DFT results

We ran rVV10 on Au$_5$HBr$_4$ [I4/mmm, tetragonal] and found that its cell volume per atom is 27.5 Å3/atom.
We ran MACE-MPA-0 (machine-learned potential) on Hf4NbN5 [R-3m] and found that its elastic modulus C$_{44}$ is 150.6 GPa, its ν$_H$ is 0.308, its longitudinal acoustic velocity (polycrystalline average) is 5.934 km s⁻¹, its transverse elastic wave velocity in the polycrystal is 3.123 km s⁻¹ and its Debye temperature Θ$_D$ from the average sound velocity is 460.1 K.
We ran HSE06@PBE on Li$_{16}$TaNbP$_8$O [R3, rhombohedral] (+0.5% biaxial strain in the (0001) plane) (remark: doubtful: the k-points may have missed a band edge, or a crossing of bands) and found that its calculated bandgap is 2.50 eV.
We ran DFT-PBEsol on rock-salt InN [Fm-3m] (on the lattice of ScN) and found that its avg. NN distance r$_{NN}$ is 2.236 Å and its average of the 6 shortest interatomic distances from the In site is 2.236 Å.
When SrYCoO$_4$ [Cmcm, orthorhombic] (Amm2 order with 78% unlike pairs) is calculated with MACE-MPA-0 (machine-learned potential), the cell volume per atom is 12.6 Å3/atom.
When NaLi$_3$Fe$_4$O$_8$ [P-1, triclinic] is calculated with DFT-r2SCAN, the magnetic moment is 0.00 μB per atom.
When ordered ZnS$_{0.75}$Se$_{0.25}$ [R-3m, rhombohedral] (at 1.5 GPa) is calculated with WC, the electronic density of states near the Fermi level (within about 0.2 eV) is 0.124 states/eV per atom.
When TiO$_2$-B (-3% uniaxial strain along [010]) is calculated with DFT-r2SCAN, the m$_e$* is 2.01 m0. Measurements on unstrained TiO2 (anatase, I41/amd) find an electron mass of 1 m_e (single crystal).